* ordered ReSTe0.5Se0.5 in #115, superlattice period 2 + 2: r2SCAN formation energy per atom -0.50 eV atom⁻¹